crystal, symmetry, case, functional, remark, result
ε-Au3In, -, +0.75% (001) biaxial strain, GGA-PBEsol, -, DOS within ~0.2 eV of E_F 0.316 states/eV per atom; average in-plane stress (tensile positive) 1.056 GPa
Ba4AsTe2I, "I4/mmm, No. 139", cell parameters taken from Ba4SbTe2I, r²SCAN, -, compression modulus 24 GPa
RbCuScF6, P312, -, GGA-PBEsol, "doubtful: the average over energy may be far from the value at the Fermi level itself, and can even change the other way", DOS within ~0.2 eV of E_F 0.614 states/eV per atom
Pd3Al, "P63/mmc, No. 194", -, HISS, -, mean atomic volume 15 Å3/atom
HfZr4Zn, "P4/mmm, No. 123", -0.75% (100) biaxial strain, PET-OMat-S (machine-learned potential), -, ΔE vs. the undeformed cell 1.151 meV/atom; average in-plane stress (tensile positive) -1.131 GPa
PdCo2Ge2, P4/mbm, -, MACE-MPA-0 (machine-learned potential), without LO-TO splitting, highest-frequency Γ mode without LO–TO splitting 241 cm-1
Ca2Pd2TeSeO12, C2, -, r²SCAN, -, mean atomic volume 13 Å3/atom
Ga3AlBAs5, "R3m, No. 160", -, HSE06, -, calculated energy gap 0.8 eV
Co2NiGa, "P4/mmm, No. 123", ↑↑↓↓ spin order, LDA, -, total magnetic moment per atom 0.0 μ_B/atom
LuPd4, "I4/m, No. 87", -, PET-OMAD-S (machine-learned potential), -, compression modulus 147 GPa
C4H11NO2S, "Pmn21, No. 31", shear strain of +2.25% between the [100] and [001] directions, r2SCAN+D3(BJ), -, calculated min. direct gap 6.947 eV
Pb6Si3C, "I-4m2, No. 119", -, PET-OMat-S (machine-learned potential), -, wavenumber of the lowest-lying optical phonon at the Brillouin zone centre (negative if imaginary) -26.45 cm-1
Be2Cd3SSe4, "Imm2, No. 44", -, GGA-PBEsol, without LO-TO splitting, highest-frequency Γ mode without LO–TO splitting 505 cm-1
In2Al2NAs3, "Pmm2, No. 25", under uniaxial strain of -2% in the [001] direction, GGA-PBEsol, -, mean atomic volume 21 Å3/atom
ZrMoCN, "R3m, No. 160", P = 12 GPa, GGA-PBEsol, -, DOS within ~0.2 eV of E_F 0.345 states/eV per atom; average Fermi velocity 5.352 10⁵ m/s
C14H24Pb2, "C2/m, No. 12", -, PET-MAD-S 1.6+D3(BJ) (machine-learned potential), -, mean atomic volume 11 Å3/atom